Al$_2$Ge$_2$O$_7$ (Fd-3m); DFT (PBEsol); formation energy: -2.09 eV per atom
Ti$_3$CN$_2$ (P4/nmm), (100) surface, 4.5 Å film; DFT (r2SCAN); mean distance to the nearest neighbour: 2.067 Å; distance between the film's outermost nuclei: 3.118 Å; shortest distance between two atoms: 2.007 Å
Ti5VC3 (Cmmm), neutral Ti vacancy (site 3 of 4), 36-atom cell; r2SCAN+D3(BJ)-ATM; density of states within about 0.4 eV of the Fermi level: 0.652 states/eV per atom
IrRhGe$_4$ (I4$_1$/amd), (110) surface, 6.2 Å film; DFT (r2SCAN); work function: 4.63 eV
LuScMnFe$_3$C$_4$ (C2); hybrid DFT (HSE06); computed band gap: 0.00 eV
Y$_2$TeS (P6$_3$/mmc), (11-20) surface, 8.0 Å film; vdW-DF2; density of states within about 0.2 eV of the Fermi level: 0.788 states/eV per atom
HfPd$_2$Si$_2$ (I4/mmm), (100) surface, 7.8 Å film; hybrid DFT (HSE06); computed band gap: 0.00 eV
Zr$_2$Ru$_2$IrRh$_3$ (Fmmm); DFT (PBEsol); formation energy: -0.52 eV per atom
HfTaGe (P4/nmm), (101) surface, 10.2 Å film; DFT (r2SCAN); density of states within about 0.2 eV of the Fermi level: 0.759 states/eV per atom
NaBaIrH$_6$ (F-43m), Ni$_{\mathrm{Ir}}$ defect, 1 in 4; hybrid DFT (HSE06) (remark: doubtful: the cells may be in different spin or electronic states, so their differences needn't come from the stated change); computed widest gap near the Fermi level: 3.321 eV
Nb$_4$ZnSi (P4/mcc); DFT (PBEsol); density of states within about 0.4 eV of the Fermi level: 0.710 states/eV per atom; shear modulus (Hill average): 104.8 GPa; Young's modulus (Hill average): 265.4 GPa; elastic constant C11: 299.4 GPa; elastic constant C12: 135.9 GPa; elastic constant C13: 129.6 GPa
Li$_5$GaS$_4$ (P2$_1$/m), Se$_{\mathrm{S}}$ defect (site 1 of 3), 1 in 16; optB88-vdW; computed widest gap near the Fermi level: 2.827 eV; computed gap between filled and empty levels: 2.827 eV
Pt$_3$Pd$_3$S$_{11}$Cl (Cm), close pair; MACE-MPA-0 (machine-learned potential) (remark: doubtful: it includes the strain energy of another functional's geometry); interaction energy of the pair (negative for attraction): 0.227 eV
W$_3$MoS$_5$Te$_3$ (Pm), Cl$_{\mathrm{S}}$ defect (site 4 of 5), 1 in 10; rVV10 (remark: doubtful); net spin moment of the cell: 0.371 μB; largest spin moment on one atom: 0.112 μB
TiTa$_2$Mo$_6$ (P-31m), (10-10) surface, 13.3 Å film; DFT (r2SCAN); work function: 4.58 eV
CuSbSe (Pnma), neutral V$_{\mathrm{Sb}}$ defect, 24-atom cell, from the pure elements; mBEEF (remark: doubtful: it includes the strain energy of another functional's geometry); formation energy: 1.21 eV